{"compound": "isolated Ge adatom on clean β-Mo2N(001)", "method": "rev-vdW-DF2", "nearest-neighbor N distance at the saddle point of the minimum-barrier hop [Å]": 2.29, "vertical distance above the clean surface's outermost atom at the saddle of the minimum-barrier hop [Å]": 1.72, "Bader charge at the saddle point for the most favorable hop [e]": 0.02, "absolute Hirshfeld spin moment of the adatom at the saddle point of the easiest hop [μ_B]": 0.00}
{"compound": "single Mg adatom on clean GaN(10-10)", "method": "r2SCAN+rVV10", "remark": "a lower site may have been missed; the adatom is metastable, as it's lower once it enters or rearranges the surface", "shortest distance to an N atom at the most stable adsorption site [Å]": 2.02, "vertical distance above the outermost atom of the clean surface, at the minimum-energy site [Å]": 1.68, "Bader charge at the lowest-energy site [e]": 1.14, "magnitude of the adatom's Hirshfeld magnetic moment (spin only) at the lowest-energy site [μ_B]": 0.00}
{"compound": "single B adatom on monolayer h-BN", "method": "r2SCAN+rVV10", "shortest distance to an N atom at the most stable adsorption site [Å]": 1.61, "vertical distance above the outermost atom of the clean surface, at the minimum-energy site [Å]": 1.86, "Bader charge at the lowest-energy site [e]": 0.31, "magnitude of the adatom's Hirshfeld magnetic moment (spin only) at the lowest-energy site [μ_B]": 0.54}